Computed values

WPtNi2Al4 (No. 160) (+2.25% uniaxial strain along [11-20], other dimensions held) was studied in EAM (force field), where its E_strain equals 1.832 meV atom⁻¹ and its tension-positive uniaxial stress equals 1.830 GPa.